Computed values

r2SCAN+rVV10 run on a shorted capacitor of polar (Pca21) Hf0.5Zr0.5O2 (001) between W(110) electrodes, 8 cation planes thick, ordered alloy, bcc W strained to fit the film, abrupt single-domain model, polarization counted from cubic fluorite, with Ta in place of all the outermost cations and 1/2 O added for each outermost cation at its top interface (remark: not checked against measurements; such voltages were far off in lab checks, mostly with the wrong sign) finished: Vbi at D = 0 (top electron barrier minus bottom) = -0.19 V